Calculated properties

## α-quartz SiO2 (P3221), interstitial Ag, in its lowest form at each charge
HSE06 results
remark: energies and stresses disagree on it; not checked against measurements
d(E_T − E_V)/dp, +2/+1 level: 77 meV/GPa
∂(E_CBM − ε(+2/+1))/∂P: 28 meV/GPa

## zircon-type hafnium orthosilicate, oxygen divacancy (VO–VO), most stable geometry for each charge state
HSE06 results
remark: an unsure charge correction; its two charges lie on unlike sites or axes; not checked against measurements
d(E_T − E_V)/dp, +4/+2 level: -16 meV/GPa
∂(E_CBM − ε(+4/+2))/∂P: 41 meV/GPa

## rhombohedral perovskite LAO, H at an interstitial site (H_i), most stable geometry for each charge state
r2SCAN results
remark: rough, as the host's stress is far from linear; not checked against measurements
d(E_T − E_V)/dp, +1/-1 level: 6 meV/GPa
∂(E_CBM − ε(+1/-1))/∂P: -12 meV/GPa

## ZrSiO4 (I41/amd), vacancy of O next to a vacancy of O, in its lowest form at each charge
HSE06 results
remark: an unsure charge correction; its two charges lie on unlike sites or axes; not checked against measurements
d(E_T − E_V)/dp, +4/+1 level: -17 meV/GPa
∂(E_CBM − ε(+4/+1))/∂P: 44 meV/GPa

## InGaZnO4 (IGZO) (P2/m, #10), Ga-site vacancy (VGa), cation-ordered structure, lowest-energy configuration for each charge state
HSE06 results
remark: a doubtful state; an unsure charge correction; not checked against measurements
d(E_T − E_V)/dp, 0/-3 level: -1 meV/GPa
∂(E_CBM − ε(0/-3))/∂P: 24 meV/GPa

## bixbyite yttria, Si–vacancy complex (SiY–VO), most stable geometry for each charge state
HSE06 results
remark: an unsure charge correction; not checked against measurements
d(E_T − E_V)/dp, +3/+2 level: -23 meV/GPa
∂(E_CBM − ε(+3/+2))/∂P: 52 meV/GPa

## polar orthorhombic hafnia (Pca21, #29), oxygen divacancy (VO–VO), most stable geometry for each charge state
HSE06 results
remark: an unsure charge correction; its two charges lie on unlike sites or axes; not checked against measurements
d(E_T − E_V)/dp, -2/-4 level: 19 meV/GPa
∂(E_CBM − ε(-2/-4))/∂P: -10 meV/GPa